First-principles data

- Ti$_5$Si$_3$ [P6$_3$/mcm], O$_\text{i}$-V$_\text{Ti}$ associate, V_Ti on Wyckoff 6g: RPBE (remark: not checked against measurements; a lower pair with a displaced host atom isn't counted) formation energy relative to the most stable O site in the extreme Ti-rich limit, where a native defect has zero formation energy 3.59 eV, formation energy relative to the most stable O site in the extreme Si-rich limit, where a native defect has zero formation energy 2.16 eV, ΔE$_f$ relative to the most stable O site (midpoint chemical potentials) 2.88 eV
- LiAl$_3$ [Pm$\bar{3}$m], O$_\text{i}$-V$_\text{Li}$ associate: PBEsol (remark: not checked against measurements; probably only metastable against splitting into two defects) formation energy relative to the most stable O site in the extreme Al-rich limit, where a native defect has zero formation energy 0.74 eV, formation energy relative to the most stable O site in the extreme Li-rich limit, where a native defect has zero formation energy 1.08 eV, ΔE$_f$ relative to the most stable O site (midpoint chemical potentials) 0.91 eV